Simulation summary

| compound | space group | system | method | remark | result |
|---|---|---|---|---|---|
| hydroxylated α-cristobalite SiO2(101) (single silanols, 4.9 OH/nm²) | - | band of the O-H stretch of hydrogen-bonded OH bonded to Si (one mode per cell) at the reacting site after the step Mo(CO)6 → Mo(CO)5* + CO, 1.6 nm² supercell | r2SCAN+rVV10 | the product may have lower forms | average length of the bonds undergoing the stretching vibration 0.966 Å; k∥ (Cartesian, interatomic, along the bond) 47.0 eV/Å²; H···O hydrogen bond distance 1.93 Å |
| partially Br-substituted Si(100)-(2×1):H (one H per dimer atom, 6.8 H nm⁻² exchanged for Br) | - | removal of one surface atom as SiBr2(g), surface unit cell of 1.18 nm² | rev-vdW-DF2//r2SCAN+rVV10 | not checked against measurements; an upper bound | removal energy of the most easily removed site found, with surface species providing any ligands 4.81 eV |
| a-In–Ga–Zn–O with cation ratio In:Ga:Zn = 1:1:4 | - | O atom (neighbours Zn at 1.96 Å (which has 4 O), Zn at 2.04 Å (5 O), In at 2.07 Å (5 O), Zn at 2.08 Å (4 O); 2.49 Å from the defect) at interstitial H (charge -1; as H on metal; nearest metals Ga at 1.5 Å, Ga at 2.3 Å, Zn at 2.5 Å, Zn at 3.0 Å and Ga at 3.1 Å) | r2SCAN ΔSCF | not checked against measurements; a learned potential made the glass; usually not the lowest form at this charge; without the cell's charged background, about 0.2 eV higher per unit of positive charge | O 1s XPS binding energy shift vs. the mean over O atoms in the defect-free film -0.65 eV |
| amorphous-phase InGaZnO4 | - | In atom (neighbours O at 2.05, 2.10, 2.13, 2.18 and 2.28 Å; nearest metal Zn at 3.01 Å; 4.69 Å from the defect) at an O vacancy (charge +1; the missing O was bonded to 3 In and 1 Zn; nearest metals Zn at 1.8 Å, In at 2.2 Å, In at 2.4 Å, In at 2.5 Å and Zn at 3.0 Å) | HSE06 on r2SCAN geometries | not checked against measurements; a learned potential made the glass; this method's Ga and In couplings were 30 to 70% too small in two measured radicals; the isotropic part lacks core polarization; this form is never the stable one in HSE06 | ¹¹⁵In isotropic hyperfine coupling constant 58.8 MHz; A_min(¹¹⁵In) (hyperfine principal value of smallest magnitude) 56.9 MHz; ¹¹⁵In hyperfine coupling tensor principal component (intermediate in magnitude) 57.2 MHz; largest-magnitude principal value of the ¹¹⁵In hyperfine tensor 62.3 MHz |
| calcium fluoride | Fm-3m | Na interstitial (Na_i), at the energy minimum of the migration path | PBEsol | not checked against measurements | V_rel (q = +1, EF = VBM) 9.4 Å³; V_rel (q = +1, EF = CBM) 20.2 Å³ |
| the gas-phase dissociative ionization e⁻ + Y(vinyl)Cl2 → Y(vinyl)Cl⁺ + Cl + 2 e⁻ | - | - | CCSD(T)//ωB97X-D3(BJ) | not checked against measurements | thermodynamic threshold (T = 0 K) 11.37 eV |
| 5-layer stack of WS2 in AbA BcB CaC AbA CaC stacking | - | stacking listed bottom to top, anions in uppercase | LDA | not checked against measurements | valence band edge referenced to the upper vacuum level -5.260 eV; conduction-band minimum (CBM) measured from the upper-surface vacuum level -4.346 eV |
| the reaction cyclo[CH(CH2CH3)CH2CH2CH2CH2]* → cyclo[C(CH2CH3)CH2CH2CH2CH2]* + H* on Co(0001) | - | - | harmonic transition-state theory on RPBE//rev-vdW-DF2 | - | log10 of the reverse reaction rate per site in s⁻¹ at unit coverages and 300 °C 8.2; log10 γ at 300 °C, γ = reaction probability per gas-surface collision -21.7 |
| O vacancy–F complex near the amorphous Al2O3/bixbyite In2O3(001) interface | - | z = 5.2 Å into amorphous Al2O3, with z = 0 at interface 1 | HISS | one site in one model; the defect moves or rebonds away from this site; includes a wider rearrangement of the stack; not checked against measurements | E_bind of F (isolated-atom reference, positive = stable against loss of the atom), same charge +1 with and without the atom 7.60 eV; energy released on binding a free F atom with the Fermi level at the bottom of the conduction band of bixbyite In2O3 7.60 eV |
| electron-attachment-induced cleavage of vapor-phase CBrI into neutral CBr and the atomic iodine anion | - | - | B2GP-PLYP-D3(BJ)//ωB97X-D3(BJ) | not checked against measurements | thermodynamic threshold (T = 0 K) -0.92 eV |
| LiNi2Si | Fm-3m | - | r2SCAN | not checked against measurements | product of bulk resistivity and electron mean free path, ρ₀λ, for constant mean free path 6.31 ×10⁻¹⁶ Ω m² |
| initially bare AlN(10-10), after replacing 4.3 N per nm² by 3 Br each | - | removal of one surface atom as AlBr3(g), surface unit cell of 0.93 nm² | HSE06//r2SCAN+rVV10 | not checked against measurements; a rebuilt layer, which a real surface needn't reach; an upper bound | removal energy of the most easily removed site found, with surface species providing any ligands 0.08 eV |
| zincblende Ge0.5Si0.5 | - | B substitutional on Ge (BGe), modeled as ordered, charge state q = -1, no phonon scattering by electrons or holes | HSE06 (partly with r2SCAN force constants) + T-matrix and Boltzmann transport | the same calculation in r2SCAN missed its lab check on dopants that give free carriers; the real, disordered material conducts heat much less well | lattice thermal conductivity κL (300 K, 1e17 defects/cm³) 133 W/m·K; phononic thermal conductivity at room temperature with 1 × 10¹⁸ defects per cubic centimeter 131 W/m·K; lattice thermal conductivity κl (300 K, 1e19 defects/cm³) 121 W/m·K; kph (300 K, defect conc. 1e20 cm⁻³) 79.0 W/m·K; phonon heat conductivity for 1 × 10²¹ defects per cubic centimeter at room temperature 30.9 W/m·K |
| gaseous Ga(OAc)⁺ | - | doublet, cation of: (acetato)gallium | ωB97X-D3(BJ) | - | distance from central Ga to ligand O 1.939 Å; O-Ga-O bond angle 68 degrees |
| amorphous-phase In2O3 | - | O atom (bonded to 4 In at 2.05 to 2.34 Å), sample 1, generated by quenching, no defect introduced | r2SCAN with semicore states | such values missed their lab check; a learned potential made the glass; the sign means little, as η is near 1 | ¹⁷O quadrupolar coupling constant C_Q -3.17 MHz |
| gaseous SiCl2F2 | - | - | PBE0-D3(BJ) | - | magnitude of the electric dipole moment, μ 0.69 D; orbital energy of the HOMO, ε_HOMO -9.94 eV; calculated energy gap between the HOMO and LUMO 9.39 eV; vibrational zero-point energy 26.0 kJ mol⁻¹; standard absolute entropy, 298 K 323 J/(mol K) |
| a-Al2O3 with F coverage of 7.2 nm⁻² | - | Cl atom (bonded to B, and to Al of the surface; Cl-B 2.08 Å, Cl-surface Al 2.25 Å) of intact adsorbed BCl3, 0.90 nm⁻² coverage | PBEsol ΔSCF on r2SCAN+rVV10 geometries | not checked against measurements; one small patch, and a learned potential made the glass; the surface is metastable, as it has a lower form; partly dissociated, with a bond stretched by over 18%; at best metastable, as a reacted form is lower; a bond of the surface opens | ΔBE(Cl 2p3/2) vs. Cl bonded to B in BCl3(g) -0.71 eV |
| clean (110) surface of W | - | reaction CoCp(CO)2 → Co(C5H5)(CO)* + CO* (dissociative adsorption), surface cell area 1.13 nm² | r2SCAN+rVV10 | not checked against measurements | binding energy before reaction (negative if bound) -4.69 eV; reaction energy relative to the separated reactants -4.98 eV; E(product, best site found) − E(separated reactants) -5.42 eV |
| bare ruthenium(0001) | - | reaction Hf(NMe2)4 → C8H23HfN4* + H* (by C-H scission; Hf(NMe2)4 = tetrakis(dimethylamido)hafnium) at a full inhibitor layer of butanethiol (bound by BuSH → C4H9S* + ½ H2; 5.7 per nm²), less one molecule per cell,, cell footprint 1.57 nm², gas pressure set to 10 Pa | transition-state theory on rev-vdW-DF2//r2SCAN+rVV10 | not checked against measurements; a product has no bond to the surface, and might desorb; an unconfirmed saddle; with estimated vibrations | log10 of the reverse rate constant in s⁻¹ at 250 °C 2.5 |
| Ti-alloyed polar Pca2₁ HfO2 with Ti on 6.25% of cation sites | - | ε = +1% (biaxial), (111) film, Hf30Ti2O64 SQS supercell, uniform P reversal, spacer and polar layers trading places | r2SCAN+rVV10 | this method missed its lab check; real films switch at far lower fields | Ec,int from the path's maximum slope, forward direction 11.9 MV/cm; homogeneous-switching coercive field from the path's steepest slope, backward 12.0 MV/cm |
| TiN(111), with a full layer of O in the places of the next N, and H on one O in three | - | reaction O-H* + MoO2Br2 → O-MoO2Br* + HBr, 0.93 nm² cell | RPBE//r2SCAN+rVV10 | r2SCAN+rVV10 missed its lab check on barriers; crowded by its periodic images; the adsorbed molecule is an ion; the path was followed in a higher electronic state | activation energy Ea referenced to the adsorbed state 1.19 eV |
| ordered Sc0.125Al0.875N | Cm | Si substitutional on N (SiN), alloy with ordered site occupancy, 2a crystallographic site with 4 adjacent aluminum atoms, 1.94 Å away on average | r2SCAN with HSE06 band edges | the host's gap may be too narrow; this method missed its lab check | trap level Et − Ev (+1/0) 2.25 eV; trap depth Ec − Et (+1/0) 3.09 eV; trap level Et − Ev (0/−1) 2.87 eV; trap depth Ec − Et (0/−1) 2.47 eV |
| a-In–Ga–Zn–O with cation ratio In:Ga:Zn = 2:1:3 | - | Zn atom (bonded to 4 O; to 5 O without the defect; 3.66 Å from the defect) at interstitial H (charge +1; as a hydroxyl; nearest metals Zn at 2.3 Å, In at 2.3 Å, Zn at 2.4 Å, Ga at 2.7 Å and Zn at 3.0 Å) | HSE06 on r2SCAN geometries | such values missed their lab check; a learned potential made the glass | ⁶⁷Zn quadrupole coupling constant (C_Q) -19.6 MHz |
| NiAl | Pm-3m | Zn migration by the vacancy mechanism, on Ni's site, paired with a vacancy of Ni | r2SCAN | - | QTAIM charge of Zn in the ground-state configuration -1.03 e; magnetic moment of Zn in the lowest-energy state 0.0 Bohr magnetons; relaxation volume in the lowest-energy state 1.7 Å³; shortest Zn–Al interatomic distance in the most stable configuration 2.54 Å; shortest Zn–Ni interatomic distance in the most stable configuration 2.82 Å |
| the reaction CHNH* → HCN* + H* on Si-terminated tetragonal WSi2(112) | - | - | harmonic transition-state theory on optB88-vdW//rev-vdW-DF2 | the same calculation in rev-vdW-DF2 missed its lab check on barriers; the surface itself rearranges | log10 of the reverse reaction rate per site in s⁻¹ at unit coverages and 300 °C 2.0 |
| gaseous InH2F⁺ | - | doublet, rearranged, cation of: fluorodihydridoindium | ωB97X-D3(BJ) | - | harmonic wave number ν̃ of vibration 1 of 6 in order of increasing energy 155 1/cm; harmonic wave number ν̃ of vibration 2 of 6 in order of increasing energy 192 1/cm; harmonic wave number ν̃ of vibration 3 of 6 in order of increasing energy 231 1/cm; harmonic wave number ν̃ of vibration 4 of 6 in order of increasing energy 247 1/cm; harmonic wave number ν̃ of vibration 5 of 6 in order of increasing energy 1363 1/cm; harmonic wave number ν̃ of vibration 6 of 6 in order of increasing energy 3983 1/cm |
| loss of CO from gas-phase W(C2H4)(CO)4⁺ to form W(C2H4)(CO)3⁺ | - | - | ωB97M-V//ωB97X-D3(BJ) | not checked against measurements; far from the other functionals | energy of dissociation at 0 K 1.67 eV |
| monoclinic gallium(III) oxide | - | Sb substitutional on Ga (SbGa), Ga_oct site, charge state +2, n_def = 1 × 10²⁰ cm⁻³, scattering by free carriers not included, isotropic average | HSE06 (partly with r2SCAN force constants) + T-matrix and Boltzmann transport | the same calculation in r2SCAN missed its lab check on dopants that give free carriers; the defect's scattering is probably a little low; probably a little high, from the phonon mesh | phonon thermal conductivity degradation (T = 300 K) 8.2 %; additional thermal resistivity at room temperature 5.5 m K/kW |
| beta-silicon nitride | P63/m | Ag interstitial (Ag_i) | r2SCAN with HSE06 band edges | a lower state may be missing; less sure for a partly filled d or f shell; the host's gap may be too narrow | trap level Et − Ev (−1/−3) 5.32 eV; trap depth Ec − Et (−1/−3) 0.44 eV |
| (Ca, Ti)-codoped w-GaN with Ca on 25% and Ti on 25% of cation sites | - | cell and ions relaxed to zero stress, one Ga24Ca12Ti12N48 SQS cell, single ferroelectric domain | r2SCAN+rVV10 | this method missed its lab check | 33 component of the piezoelectric strain tensor d 14.8 pm/V; 31 component of the piezoelectric strain tensor d -6.0 pm/V; 15 component of the piezoelectric strain tensor d -4.2 pm/V; thin-film piezoelectric coefficient d33,f along c, substrate-clamped 7.85 pm/V |
| alpha-MgPd3 | I4/mmm | r2SCAN structure | PBEsol + Boltzmann transport with a constant relaxation time | the same calculation in r2SCAN missed its lab check on Hall coefficients for a constant mean free path; the mean Hall coefficient's sign depends on the scattering that is assumed | normal Hall coefficient at 295 K (low field along a, negative for n-type conduction) -2.46 ×10⁻¹⁰ m³/C; weak-field ordinary Hall constant at 295 K for a c-axis field (positive if hole-like) -2.89 ×10⁻¹⁰ m³/C; orientationally averaged weak-field ordinary Hall coefficient at 295 K -2.60 ×10⁻¹⁰ m³/C |
| gas-phase dissociative ionization e⁻ + ReO2Me → Re(O)Me⁺ + O + 2 e⁻ | - | - | CCSD(T)//ωB97X-D3(BJ) | not checked against measurements; a large triples correction; a ground state's spin is unsure | thermodynamic threshold (T = 0 K) 15.25 eV |